Calculated properties

PBE0-D3(BJ)//ωB97X-D3(BJ) run on gas-phase proton-transfer reaction SiHCl3 + HBr → SiHBrCl2 + HCl finished: reaction enthalpy ΔHr (298 K) = 4.9 kJ/mol
ωB97M-V//ωB97X-D3(BJ) run on gas-phase formation of Sc(C2H5)3 and Zn(C2H5)Br from Sc(C2H5)2Br and Zn(C2H5)2 via ligand exchange (remark: not checked against measurements) finished: reaction enthalpy ΔHr (298 K) = 67.8 kJ/mol, ΔG of reaction at 100 °C and 1 bar = 67.9 kJ/mol, ΔG of reaction at 200 °C and 1 bar = 67.4 kJ/mol, ΔG of reaction at 300 °C and 1 bar = 66.7 kJ/mol, ΔG of reaction at 400 °C and 1 bar = 65.9 kJ/mol
PW6B95-D3(BJ)//ωB97X-D3(BJ) run on the gas-phase oxidative addition Rh(acac)(cod) + N2H4 → Rh(acac)(NH2)2(cod), acac: acetylacetonate, cod: 1,5-cyclooctadiene (remark: the same calculation in ωB97M-V missed its lab check on transition metals' reaction enthalpies) finished: reaction enthalpy ΔHr (298 K) = 27.2 kJ/mol
ωB97M-V//ωB97X-D3(BJ) run on the gas-phase ligand exchange SiH2ClCH3 + Al(CH3)3 → SiH2(CH3)2 + Al(CH3)2Cl (remark: not checked against measurements) finished: reaction enthalpy ΔHr (298 K) = -73.4 kJ/mol, ΔG of reaction at 100 °C and 1 bar = -71.8 kJ/mol, ΔG of reaction at 200 °C and 1 bar = -71.7 kJ/mol, ΔG of reaction at 300 °C and 1 bar = -71.6 kJ/mol, ΔG of reaction at 400 °C and 1 bar = -71.5 kJ/mol
PBE0-D3(BJ)//ωB97X-D3(BJ) (ωB97X-V for some structures) run on gas-phase oxidative addition Ru(PhEt) + SiHCl3 → RuH(SiCl3)(PhEt), PhEt: ethylbenzene (remark: the same calculation in ωB97M-V missed its lab check on transition metals' reaction enthalpies; an atom bridges the metal and another atom in the product) finished: reaction enthalpy ΔHr (298 K) = -260.2 kJ/mol
CCSD(T)//ωB97X-D3(BJ) run on gas-phase formation of SnH3(CH3) and SiH3CH3 from SnH2(CH3)2 and SiH4 via ligand exchange (remark: not checked against measurements) finished: reaction enthalpy ΔHr (298 K) = -11.4 kJ/mol
ωB97M-V//ωB97X-D3(BJ) run on gas-phase proton-transfer reaction Mo(CH2CHCH2)4 + HI → Mo(CH2CHCH2)3I + CH3CHCH2 (remark: this method missed its lab check on transition metals' reaction enthalpies) finished: reaction enthalpy ΔHr (298 K) = -76.1 kJ/mol, ΔG of reaction at 100 °C and 1 bar = -103.9 kJ/mol, ΔG of reaction at 200 °C and 1 bar = -110.7 kJ/mol, ΔG of reaction at 300 °C and 1 bar = -117.2 kJ/mol, ΔG of reaction at 400 °C and 1 bar = -123.4 kJ/mol
ωB97M-V//ωB97X-D3(BJ) run on the gas-phase abstraction Ru(EtCp)(dmpd) + F → Ru(CH3C(CH2)CHC(CH2)CH2)(EtCp) + HF, dmpd: 2,4-dimethylpentadienyl (remark: this method missed its lab check on transition metals' reaction enthalpies) finished: reaction enthalpy ΔHr (298 K) = -164.1 kJ/mol, ΔG of reaction at 100 °C and 1 bar = -173.0 kJ/mol, ΔG of reaction at 200 °C and 1 bar = -175.0 kJ/mol, ΔG of reaction at 300 °C and 1 bar = -176.9 kJ/mol, ΔG of reaction at 400 °C and 1 bar = -178.8 kJ/mol
PW6B95-D3(BJ)//ωB97X-D3(BJ) run on gas-phase proton-transfer reaction Sn(CH3)2(OH)2 + H2O → Sn(CH3)(OH)3 + CH4 finished: reaction enthalpy ΔHr (298 K) = -49.5 kJ/mol
ωB97M-V//ωB97X-D3(BJ) run on gas-phase proton-transfer reaction SiH(CH3)3 + CH3SH → SiH(CH3)2(SCH3) + CH4 finished: reaction enthalpy ΔHr (298 K) = -61.4 kJ/mol, ΔG of reaction at 100 °C and 1 bar = -56.9 kJ/mol, ΔG of reaction at 200 °C and 1 bar = -55.2 kJ/mol, ΔG of reaction at 300 °C and 1 bar = -53.3 kJ/mol, ΔG of reaction at 400 °C and 1 bar = -51.2 kJ/mol
PW6B95-D3(BJ)//ωB97X-D3(BJ) run on gas-phase proton-transfer reaction Mo(NH2)3Cl2 + NH3 → Mo(NH2)4Cl + HCl (remark: the same calculation in ωB97M-V missed its lab check on transition metals' reaction enthalpies) finished: reaction enthalpy ΔHr (298 K) = 80.2 kJ/mol
PW6B95-D3(BJ)//ωB97X-D3(BJ) run on gas-phase ligand exchange Ti(CH3)2Cp2 + AlCl3 → Ti(CH3)2CpCl + AlCpCl2 (remark: not checked against measurements) finished: reaction enthalpy ΔHr (298 K) = 28.6 kJ/mol